formula	symmetry	system	functional	remark	hole trapping cross-section at room temperature, direct multiphonon mechanism, trap charge +1 before capture [cm²]	hole trapping cross-section at 150 K, direct multiphonon mechanism, trap charge +1 before capture [cm²]	hole trapping cross-section at 450 K, direct multiphonon mechanism, trap charge +1 before capture [cm²]	nonradiative hole capture coefficient at room temperature, direct multiphonon emission, for a centre initially in charge state +1 [cm³/s]	thermal activation energy of σ$_p$ near 300 K, hole capture by the defect in charge state +1 [eV]
monoclinic HfO2	P21/c	interstitial O, net spin 0 μB at charge +2 and 1 μB at charge +1	HSE06 + one-dimensional multiphonon theory	a lower electronic state was found; the carrier changes its orbital on the way; the host also self-traps holes; such values missed their lab check badly, and real capture can be far faster	3.7e-20	6.8e-23	6.1e-19	2.5e-13	0.20